Simulation summary

Within r²SCAN, the Si vacancy at the Si core of the basal 30° Shockley partial in SiC (P63mc) (4H polytype, Burgers vector 1/3⟨1-100⟩, line along ⟨11-20⟩, glide plane (0001), core structure: glide set, with its core atoms paired along the line, one defect per 12.3 Å of line) (remark: not checked against measurements; a neighbour fills the vacancy at the core or in the bulk) is found to have a transition level above the bulk valence band (-1/-2, in the bulk) of 2.01 eV and a transition level above the bulk valence band (-2/-3, in the bulk) of 2.33 eV.

Interstitial carbon atom at a pure-edge Lomer dislocation in Si (Fd-3m, #227) (Burgers vector 1/2⟨110⟩, line along ⟨110⟩, glide plane (001), core structure: 5/7 ring, one defect per 15.4 Å of line) was studied in r²SCAN (remark: not checked against measurements; the crystal between the cell's cores is strongly sheared), where its transition level above the bulk valence band (+1/0, in the bulk) equals 0.12 eV and its transition level above the bulk valence band (0/-1, in the bulk) equals 0.69 eV.

Within r²SCAN, Ga substituting for As at the As core of a 30° Shockley partial in AsGa (F-43m, #216) (Burgers vector 1/6⟨112⟩, line along ⟨110⟩, glide plane (111), core structure: glide set, with its core atoms paired along the line, one defect per 16.0 Å of line) (remark: not checked against measurements; includes the potential of a charged line, which depends on the cell) is found to have a transition level above the bulk valence band (0/-1, at the core) of 0.25 eV and a transition level above the bulk valence band (-1/-2, at the core) of 0.52 eV.

Within r²SCAN, Ga-site Sn at an a+c mixed threading dislocation (TMD) in GaN (P6_3mc, #186) (Burgers vector 1/3⟨11-23⟩, line along [0001], glide plane (1-100), lowest core structure found, one defect per 10.4 Å of line) (remark: not checked against measurements) is found to have a transition level above the bulk valence band (+1/-1, at the core) of 1.59 eV.